First-principles data

At the MACE-MPA-0+D3(BJ) (machine-learned potential) level, a neutral Cd vacancy (site 5 of 5) in Cd5ZnSSe5 in Pm (pure-element reservoirs, 24-atom supercell) shows an E_f of 2.34 eV.
At the AM05 level, Pt2GeSi in Pmn2_1 shows a N(E) within ~0.2 eV of EF of 0.248 states/eV per atom.
According to r2SCAN+rVV10, a 2D slab of rucklidgeite (PbBi2Te4) (2L) has a cleaving energy of 0.29 J m-2.
At the PBE+D3(BJ) level, Zr2Br7Cl in P1 shows a density ρ of 4.048 g/cc, a ⟨dNN⟩ of 2.537 angstrom, an a-axis lattice constant of 6.464 angstrom, a b-axis lattice constant of 6.625 angstrom, a lattice parameter c of 7.820 angstrom and a mean nearest-neighbor distance dNN(Cl) of 2.510 angstrom.
At the MACE-MPA-0 (machine-learned potential) level, epsilon-FeSi shows a V/N of 10.7 Å³ per atom.
At the LDA level, TiVO4 in Cmmm (remark: doubtful: it includes the strain energy of another functional's geometry) shows a ΔHf of -3.16 eV atom⁻¹.
According to vdW-DF-cx, a neutral Ge vacancy in W2MoGe2Si4 in Fmm2 (supercell size: 27 atoms) has a N(E) within ~0.4 eV of EF of 0.375 states/eV per atom.
According to PET-OMat-S (machine-learned potential), a (010) slab of Ti2NbN3 in Immm (6.5 Å slab) has an E_surf of 0.94 J m-2.
According to r2SCAN, AlGaBP3 in Pm (remark: doubtful: it includes the strain energy of another functional's geometry) has an excess enthalpy over a mechanical mixture of Pm Ga2BP3 and Pm Al2BP3 of 2.542 meV per atom.
According to PBE, Zn-site Fe (site 3 of 4) in CdZn2O3 in P3m1 (substituted fraction x = 1/12) (remark: doubtful: the moment doesn't fit the electron count, so bands are partly filled on this k-mesh) has a total magnetization of the cell of 4.875 μB and a maximum spin magnetic moment on a single atom of 3.826 μB.
At the PBE level, a (010) slab of HfTiMo2C4 in C2/m (7.8 Å slab) shows a vacuum work function of 3.86 eV.
At the PBE level, a (010) slab of monoclinic Cu2GeS3 in Cc (11.3 Å slab) shows a ⟨dNN⟩ of 2.257 angstrom, a distance between the top and bottom atomic planes of the slab of 9.861 angstrom and a minimum interatomic distance of 2.210 angstrom.
At the PBE+D3 level, a (0001) slab of ilmenite ZnSnO3 (9.5 Å slab) shows an E_surf of 0.88 J m-2.
At the PET-OMat-S (machine-learned potential) level, zinc-blende InP shows a longitudinal acoustic velocity (polycrystalline average) of 4.660 km/s, a transverse wave speed cT in a polycrystalline solid of 2.593 km/s and a Debye temperature ΘD from the average sound velocity of 288.5 K. When it is measured, the longitudinal speed of sound is 5.13 km/s (zincblende, 300 K), the transverse speed of sound is 3.1 km/s and the Debye temperature is 420 K (zincblende, 273 K, calorimetric).
According to PBE, a (001) slab of rock-salt PbSe in Fm-3m (18.3 Å slab) has an E_surf of 0.18 J m-2.
According to PBEsol, O-site F (site 2 of 3) in theta-Al2O3 (8.33% F doping) has an a-axis lattice constant of 12.18 angstrom, a b-axis lattice constant of 2.884 angstrom, a lattice parameter c of 5.690 angstrom, an average distance from the dopant site to its 3 nearest neighbors of 1.947 angstrom and a volume change per atom of 2.684 %.